Formula  System  Method  Remark  in-plane ⟨Y2D⟩ [N/m]
ReSTe  sheet  PET-OMat-S (machine-learned potential)  -  54.83
BSb  2D sheet  PET-MAD-S 1.6+D3(BJ) (machine-learned potential)  -  93.38
TiS2  sheet  GFN1-xTB (tight binding)  -  50.24
GaS  2D sheet  PET-OMat-S (machine-learned potential)  -  75.07
MoTe2  2D sheet  MACE-MPA-0 (machine-learned potential)  -  82.38
SnO  sheet  RPBE  -  50.67
InSe  2D sheet  PBEsol  -  49.99
HfSn2Se6  2D sheet  CHGNet 0.3.0 (machine-learned potential)  -  13.39
InGaS2  2D sheet  PBE  -  63.13
WHfSTe3  2D sheet  PET-OMAD-S (machine-learned potential)  -  56.67
WTe2  2D sheet  PBEsol  -  94.04
InGaTe2  2D sheet  PBEsol  -  48.71
ZnSe  2D sheet  PBE  -  55.47
BAs  2D sheet  r2SCAN+D3(BJ)  -  126.1
NbS2  2D sheet  SevenNet-l3i5 (machine-learned potential)  -  71.99
Al2SeS  2D sheet  MACE-MPA-0 (machine-learned potential)  -  71.02
MoS2  2D sheet  Stillinger-Weber (force field)  -  97.72
PbSe  2D sheet  SevenNet-l3i5 (machine-learned potential)  -  38.93
BiI3  2D sheet  PET-MAD-S 1.6+D3(BJ) (machine-learned potential)  -  12.92
InSbSe3  2D sheet  PBE  -  31.40
SrBi2Se4  sheet  revPBE+D3  -  76.87
BiSbSeTe2  sheet  PBE  -  56.41
GaSe  2D sheet  PBE  -  65.99
GaTe  2D sheet  PET-OMAD-S (machine-learned potential)  -  54.58
PtS2  2D sheet  GFN1-xTB (tight binding)  -  50.72
PbBr2  sheet  PBE  -  14.35
GeTe  2D sheet  r²SCAN  -  30.83
GeS  sheet  PET-OMAD-S (machine-learned potential)  doubtful: it relaxed to a cell whose proportions differ from the given one's by over 8%  31.55
PbSb2Te4  2D sheet  PBE  -  72.44
NbSSe  2D sheet  SevenNet-l3i5 (machine-learned potential)  -  61.14
InTe  sheet  revPBE+D3(BJ)  -  17.40
HfSeTe  2D sheet  PET-OMAD-S (machine-learned potential)  -  49.94